Computed values

Within r²SCAN, As2Ca2Rh5Zn [P4/mbm, No. 127] is found to have a states at the Fermi level per eV per atom of its element (Ca 3d) of 0.086, a states at the Fermi level per eV per atom of its element (Rh 4d) of 0.32, a states at the Fermi level per eV per atom of its element (Zn 3d) of 0.007, a states at the Fermi level per eV per atom of its element (As 4s) of 0.042 and a states at the Fermi level per eV per atom of its element (As 4p) of 0.14.
Within r²SCAN, In2ScZr [P4/mmm, No. 123] is found to have a colour CIELAB (L*) of 74, a colour CIELAB (a*) of 1, a colour CIELAB (b*) of -1 and a colour CIELAB (C*) of 1.
Within r²SCAN, Al2Cu2Sc [I4/mmm, No. 139] is found to have a unscreened plasma energy of free electrons of 6.31 eV, a least unscreened plasma energy over polarisations of 5.95 eV, a lowest plasmon of 14.19 eV, a plasmonic quality −ε1/ε2 at 633 nm of 0.23, a sunlight absorbed by an opaque piece of 35 % and a daylight through a 10 nm film of 29 %.
Within r²SCAN, Al6MgPd5 [Cmmm, No. 65] is found to have a mean Bader basin volume (Mg) of 5.4 Å³, a mean Bader basin volume (Pd) of 24.0 Å³ and a mean Bader basin volume (Al) of 8.4 Å³.